Zr2ScFe2Cu intermetallic [I4mm, #107] by GGA-PBEsol => energy of mixing ΔE_mix (reference states: Sc3Fe2Cu and Zr3Fe2Cu, both in space group P4/mmm) -19.21 meV/atom